With PBEsol+SOC, we obtain for Fe2C in I4/mcm, #140 (at 12 GPa) a mean density of states in a window of roughly ±0.2 eV centred on EF of 0.972 states/eV per atom, a largest on-site spin moment of 1.477 μ_B and a maximum on-site orbital magnetic moment (absolute value) of 0.021 μ_B. Calculations on ordered Cd0.2Hg0.6Mg0.2Se in R3m, #160 (at 1.5 GPa) with r2SCAN (remark: doubtful: the gap is so narrow that the bands may be crossed or inverted) yield a calculated minimum direct band gap of 0.053 eV.